reaction Ru(cymene)(tmm)* → Ru(cyclo[C(CH(CH3)2)CHCHC(CH2)CHCH])(tmm)* + H* on Ru(0001) precovered with 3.8 NH per nm², 1.59 nm² cell, cymene: p-cymene, tmm: trimethylenemethane by RPBE//rev-vdW-DF2 (remark: the reactant is unbound in this method, so this means little) => activation energy (E_a) relative to the adsorbed reactant state 0.24 eV
a single Hf adatom at an A step (with a square microfacet) of Os(0001) by transition-state theory on PBEsol with r2SCAN+rVV10's prefactor (remark: the same calculation in r2SCAN+rVV10 missed its lab check on barriers) => rate constant k(25 °C) per path for descent of the step by hopping 0.029 s⁻¹, rate constant k(100 °C) per path for descent of the step by hopping 18 s⁻¹, rate constant k(250 °C) per path for descent of the step by hopping 27000 s⁻¹, rate constant k(400 °C) per path for descent of the step by hopping 1.6e+06 s⁻¹